Simulation summary

Pt2Mo-type VNi2 (No. 71) by GGA-PBE → density of states within about 0.2 eV of the Fermi level 0.902 states/eV per atom, mean Fermi velocity 3.347 10⁵ m/s